Li₁₀Zn₄O₉ (P4₂/nmc, No. 137), +1.5% (001) biaxial strain, out-of-plane dimension fixed by HSE → mean distance to the nearest neighbour 1.940 Å, shortest distance from Zn to its first shell of neighbours 1.989 Å, longest distance from Zn to its first shell of neighbours 2.021 Å
KMn2Br7 (Cmmm) by r²SCAN (remark: not the ground state) → volume 31.9 Å³/atom